Simulation summary

Q: What does PET-MAD-S 1.6 (machine-learned potential) give for rhombohedral Hf2ZnAl3 (space group R-3m, no. 166)?
A: The lowest zone-center optical phonon frequency (negative if imaginary) is 123.0 1/cm.

Measurements on unstrained Sn (α (gray tin), Fd-3m) find a band gap of 0.0 eV (zero-gap).
Task: estimate the HSE03 result for gray tin (Sn) (+1.6% strain along [001], no Poisson relaxation).
Answer: computed bandgap 0.0 eV